Sr7CaCo3Fe5O24 (#8) by r²SCAN+U -> average net Bader charge per Sr atom 1.63 e, average net Bader charge per Ca atom 1.65 e, average net Bader charge per Co atom 1.75 e, average net Bader charge per Fe atom 1.96 e, average net Bader charge per O atom -1.17 e